{"formula": "Ga diffusion along the Σ7 (21-30)[0001] symmetric tilt grain boundary in hcp Ru", "xc": "RPBE", "remark": "the same calculation in r2SCAN missed its lab check; may depend on the cell's width", "migration barrier of the pair of substitutional Ga and a vacancy on Ru sites (along [0001]) [eV]": 1.78, "migration barrier of the Ga interstitial or interstitialcy (along [0001]) [eV]": 0.95, "migration barrier of the Ga interstitial or interstitialcy (along [4-510]) [eV]": 3.04}